Computed values

## Hf3Cu4Ge2 in No. 189
PBEsol results
volume: 15.1 A^3/atom

## (100)-oriented LaCo2AsN surface in No. 63, 3.7 Å film
HSEsol results
net magnetization: 0.87 Bohr magnetons per atom